DFT results

B2 CoGa in Pm-3m, +2% uniaxial strain along [001], other dimensions held / SG4 / wavenumber of the lowest-lying optical phonon at the Brillouin zone centre (negative if imaginary) 235.9 1/cm
NbPd in #129 / PBEsol / wavenumber of the lowest-lying optical phonon at the Brillouin zone centre (negative if imaginary) 136.1 1/cm